Calculated properties

Task: estimate the WC result for BaMn<sub>2</sub>PSb [I4mm, No. 107] (spins ferromagnetic).
Answer: near-Fermi-level density of states (DOS, window half-width ≈ 0.4 eV) 0.708 states/eV per atom, spin polarization around the Fermi energy -22.25 % and largest atomic spin magnetic moment 1.750 Bohr magnetons

Task: estimate the MS-B86bl result for Zr<sub>6</sub>CBi [R-3, No. 148] (on the lattice of Zr6CSb).
Answer: near-Fermi-level density of states (DOS, window half-width ≈ 0.2 eV) 0.647 states/eV per atom

Q: What does MACE-MPA-0 (machine-learned potential) give for CdPtSn [F-43m, No. 216]?
A: The cell volume per atom is 22.5 Å³/atom.

Q: What does DFT-r2SCAN give for Mg<sub>2</sub>Cd<sub>2</sub>ZnS<sub>5</sub> [Imm2, No. 44]?
A: The onset of the high-absorption region (α ≥ 10/μm) is 3.847 eV, the reflectance R at λ = 589 nm is 16.12 %, the RI at 589 nm is 2.341, the Im(ñ) at 589 nm is 0.000, the RI at 193 nm is 2.444 and the Im(ñ) at 193 nm is 1.539.

Q: What does SCAN give for V<sub>5</sub>Ge [Cmmm, No. 65]?
A: The near-Fermi-level density of states (DOS, window half-width ≈ 0.2 eV) is 0.854 states/eV per atom.

Q: What does DFT-r2SCAN give for In<sub>2</sub>GaAlP<sub>4</sub> [R3m, No. 160] (+1.6% biaxial strain in the (0001) plane)?
A: The lattice strain perpendicular to the (0001) planes is -0.789 %.

Task: estimate the r2SCAN+D3(BJ) result for C4H6S [C2/c] (remark: doubtful: two programs disagree under rVV10).
Answer: unit cell dimension a 19.75 Å

Q: What does BEEF-vdW give for V<sub>4</sub>Nb<sub>2</sub>MoWTe<sub>16</sub> [Amm2, No. 38]?
A: The computed band gap is 0.00 eV.

Q: What does vdW-DF2 give for Sn2Ge3Se2Te3 [R-3m] (remark: doubtful: it includes the strain energy of another functional's geometry)?
A: The E<sub>form</sub> is -0.12 eV atom⁻¹.

Q: What does SevenNet-l3i5 (machine-learned potential) give for AgCu<sub>2</sub>AsSe<sub>4</sub> [I-42m, No. 121]?
A: The lowest ω<sub>opt</sub>(Γ) (< 0 if imaginary) is 26.30 1/cm.

Q: What does DFT-PBEsol give for Ba2Cu2Cr2TeS5 [Pm]?
A: The Voigt–Reuss–Hill shear modulus is 32.32 GPa, the E<sub>Hill</sub> is 82.02 GPa, the largest atomic spin magnetic moment is 2.833 Bohr magnetons, the Poisson's ratio from the Hill-averaged bulk and shear moduli is 0.269, the longitudinal sound velocity v<sub>l</sub> (polycrystalline) is 4.422 km s⁻¹ and the polycrystalline transverse sound velocity is 2.486 km s⁻¹.

Q: What does DFT-HSE06 give for K<sub>2</sub>SiS<sub>3</sub> [C2/m, No. 12]?
A: The ρ is 2.004 g/cm³, the average nearest-neighbor distance is 2.469 Å, the unit cell dimension a is 13.12 Å, the b-axis length is 6.705 Å, the c-axis lattice parameter is 9.392 Å and the conventional unit cell angle β is 125.7 degrees.

Task: estimate the PET-MAD-S 1.6+D3(BJ) (machine-learned potential) result for Rb3KCu2Sb2 [Pm] (remark: doubtful: it relaxed to a cell whose proportions differ from the given one's by over 8%).
Answer: lowest ω<sub>opt</sub>(Γ) (< 0 if imaginary) 31.78 1/cm

Q: What does PET-OMat-S (machine-learned potential) give for La6GdSe8 [Fm-3m]?
A: The Voigt–Reuss–Hill shear modulus is 28.69 GPa, the E<sub>Hill</sub> is 73.74 GPa, the C<sub>11</sub> is 136.7 GPa, the C<sub>12</sub> is 17.49 GPa, the C<sub>44</sub> is 16.74 GPa and the Poisson's ratio from the Hill-averaged bulk and shear moduli is 0.285.

Q: What does SevenNet-l3i5 (machine-learned potential) give for Mn<sub>2</sub>FeAl<sub>5</sub> [Amm2, No. 38]?
A: The Voigt–Reuss–Hill shear modulus is 41.94 GPa, the E<sub>Hill</sub> is 112.3 GPa, the Poisson's ratio from the Hill-averaged bulk and shear moduli is 0.339, the longitudinal sound velocity v<sub>l</sub> (polycrystalline) is 6.105 km s⁻¹, the polycrystalline transverse sound velocity is 3.011 km s⁻¹ and the Debye temperature Θ<sub>D</sub> from the average sound velocity is 422.8 K.

Q: What does LAK give for Ca<sub>3</sub>Ga<sub>2</sub>O<sub>6</sub> [I4/mmm, No. 139]?
A: The computed band gap is 2.31 eV.